Zn3WO6 in R3 / r2SCAN+rVV10 / D_calc: 7.45 g/cm3 / energy above the lowest-energy combination of other phases: 50 meV atom⁻¹ / E_coh: 4.98 eV per atom
Ho₂Co₂Ga in Immm / r²SCAN / D_calc: 9.39 g/cm3 / energy above the lowest-energy combination of other phases: 31 meV atom⁻¹ / electronic DOS g(EF): 0.41 per eV per atom
PbSe₂ in P3̄m1 / vdW-DF3-opt2 / D_calc: 7.69 g/cm3 / energy above the lowest-energy combination of other phases: 241 meV atom⁻¹ / electronic DOS g(EF): 0.73 per eV per atom
double perovskite Y₂CoMnO₆ / r²SCAN / D_calc: 5.91 g/cm3 / energy above the lowest-energy combination of other phases: -10 meV atom⁻¹ / E_coh: 6.16 eV per atom
TaPd₅Be₄ in P4/mmm / r²SCAN / D_calc: 10.30 g/cm3 / energy above the lowest-energy combination of other phases: 5 meV atom⁻¹ / E_coh: 4.90 eV per atom / electronic DOS g(EF): 0.34 per eV per atom
MnTiSe₄ in P2/m / r2SCAN+U+rVV10 / D_calc: 5.26 g/cm3 / energy above the lowest-energy combination of other phases: 75 meV atom⁻¹ / electronic DOS g(EF): 0.40 per eV per atom
InAsS₄ in I4̄ / r2SCAN+rVV10 / D_calc: 3.48 g/cm3 / energy above the lowest-energy combination of other phases: 84 meV atom⁻¹ / E_coh: 3.31 eV per atom
LaRhGe in Pnma / r²SCAN / D_calc: 8.52 g/cm3 / energy above the lowest-energy combination of other phases: 31 meV atom⁻¹ / E_coh: 5.36 eV per atom / electronic DOS g(EF): 0.31 per eV per atom
CsDyCdTe₃ in Cmcm / r2SCAN+rVV10 / D_calc: 5.95 g/cm3 / energy above the lowest-energy combination of other phases: -21 meV atom⁻¹ [experiment: density 5.956 g/cm³ (orthorhombic, calculated from X-ray cell)]
DyScTe in P4/nmm / r²SCAN / D_calc: 7.41 g/cm3 / energy above the lowest-energy combination of other phases: 10 meV atom⁻¹ / electronic DOS g(EF): 0.45 per eV per atom
MnFe₁₄Ge in Cmmm / r²SCAN / D_calc: 7.92 g/cm3 / energy above the lowest-energy combination of other phases: 37 meV atom⁻¹ / E_coh: 4.53 eV per atom / electronic DOS g(EF): 0.64 per eV per atom
TmNiSn in Pnma / r2SCAN+rVV10 / D_calc: 9.98 g/cm3 / energy above the lowest-energy combination of other phases: -47 meV atom⁻¹ / electronic DOS g(EF): 0.48 per eV per atom